DFT results

| compound | case | functional | remark | result |
|---|---|---|---|---|
| freestanding (-111)-oriented monoclinic HfO2 (P21/c) thin film with a thickness of 6 cation layers | with 2 H2O taken up on each face, doped with 2 N for O and 1 O vacancy per 44 Å² cell, dopants in the second cation layer | one-shot HSE06 on r2SCAN+rVV10 orbitals and geometries | not checked against measurements | energy of solution of nitrogen from NH3, releasing H2O 3.023 eV per N |
| isolated slab with 6 metal-atom layers built from bulk ferroelectric Pca21 ZrO2 in the (100) orientation | polar axis c, 1×2 cell, bare, doped with 1 N for O and 1 F for O per 51 Å² cell, dopants in the second cation layer | one-shot HSE06 on r2SCAN+rVV10 orbitals and geometries | not checked against measurements; the doped film is only metastable | ΔE_sol for host + HF + NH3 → N-doped host + H2O 1.702 eV per N |
| freestanding (-111)-oriented monoclinic Hf0.5Zr0.5O2 (P21/c) thin film with a thickness of 6 cation layers | Hf and Zr in alternate planes, bare, doped with 1 N for O and 1 F for O per 44 Å² cell, dopants in the second cation layer | LDA on r2SCAN+rVV10 geometries | not checked against measurements | ΔE_sol for host + HF + NH3 → N-doped host + H2O 1.453 eV per N; doping-induced change in the vacuum level difference (dopant-side surface minus opposite surface) 0.08 eV |